Simulation summary

Within DD-PBE0 on HSE06 geometries, B on Mg's site next to Na on Mg's site in MgO (Fm-3m) (charge +1, spin 1/2, about C1 symmetry, nucleus: Mg with 6 O at 2.02 to 2.12 Å, 2.11 Å from the atom with the most spin) (remark: the isotropic part lacks core polarization) is found to have an isotropic ²⁵Mg hyperfine coupling a of 4.54 MHz and an axial ²⁵Mg hyperfine coupling b (A∥ = a + 2b) of -0.89 MHz.

Within HSE06, Mg on B's site in BN (F-43m) (charge +1, spin 1, about C3v symmetry, nucleus: Mg with 4 N at 1.82 to 1.85 Å, part of the defect, 1.85 Å from the atom with the most spin) (remark: probably depends on the cell's size; the isotropic part lacks core polarization) is found to have an isotropic ²⁵Mg hyperfine coupling a of 11.0 MHz and an axial ²⁵Mg hyperfine coupling b (A∥ = a + 2b) of 1.67 MHz.

The magnesium–magnesium complex (Mg_Hf–Mg_Hf) in polar orthorhombic hafnium oxide (Pca21) (charge -1, spin 1/2, about C1 symmetry, nucleus: Mg with 7 O at 1.95 to 2.35 Å, part of the defect, 2.06 Å from the atom with the most spin) was studied in r2SCAN on HSE06 geometries (remark: this charge is never the stable one; the electron may be partly the host's own; the isotropic part lacks core polarization), where its isotropic ²⁵Mg hyperfine coupling a equals 0.92 MHz and its axial ²⁵Mg hyperfine coupling b (A∥ = a + 2b) equals -0.28 MHz.

The vacancy–magnesium complex (v_C–Mg_C) in cubic diamond (carbon) (charge +1, spin 3/2, about C2h symmetry, nucleus: Mg with 6 C at 2.09 to 2.10 Å, part of the defect, 2.1 Å from the atom with the most spin) was studied in HSE06 (remark: a state with opposed spins is lower; the ground state is unsure; the isotropic part lacks core polarization), where its isotropic ²⁵Mg hyperfine coupling a equals 9.90 MHz and its axial ²⁵Mg hyperfine coupling b (A∥ = a + 2b) equals 1.83 MHz.

Within PBEsol on HSE06 geometries, Ge on Al's site next to Mg on Al's site in wurtzite AlN (P63mc) (charge +1, spin 1/2, about Cs symmetry, nucleus: Mg with 4 N at 1.99 to 2.20 Å, part of the defect, 2.2 Å from the atom with the most spin) (remark: the isotropic part lacks core polarization) is found to have an isotropic ²⁵Mg hyperfine coupling a of 3.62 MHz and an axial ²⁵Mg hyperfine coupling b (A∥ = a + 2b) of -1.33 MHz.

Within r2SCAN on HSE06 geometries, C on O's site next to Mg on Zr's site in monoclinic ZrO2 (P21/c) (charge -1, spin 1/2, on the O site with 3 Zr at a mean 2.09 Å, about C1 symmetry, nucleus: Mg with 6 O at 2.03 to 2.43 Å and 1 C at 2.50 Å, part of the defect, 2.5 Å from the atom with the most spin) (remark: this charge is never the stable one; the isotropic part lacks core polarization) is found to have an isotropic ²⁵Mg hyperfine coupling a of 0.55 MHz and an axial ²⁵Mg hyperfine coupling b (A∥ = a + 2b) of -0.12 MHz.

Within DD-PBE0 on HSE06 geometries, magnesium on the silicon site in 3C-silicon carbide (F-43m) (3C polytype, charge +1, spin 3/2, about Td symmetry, nucleus: Mg with 4 C at 2.13 Å, part of the defect, 2.13 Å from the atom with the most spin) (remark: the isotropic part lacks core polarization) is found to have an isotropic ²⁵Mg hyperfine coupling a of 9.23 MHz and an axial ²⁵Mg hyperfine coupling b (A∥ = a + 2b) of 0.00 MHz.

B on Si's site next to Mg on Si's site in β-Si3N4 (P63/m) (charge -2, spin 1/2, about Cs symmetry, nucleus: Mg with 4 N at 1.93 to 2.00 Å, part of the defect, 2.0 Å from the atom with the most spin) was studied in PBEsol on HSE06 geometries (remark: the isotropic part lacks core polarization), where its isotropic ²⁵Mg hyperfine coupling a equals 3.06 MHz and its axial ²⁵Mg hyperfine coupling b (A∥ = a + 2b) equals -0.14 MHz.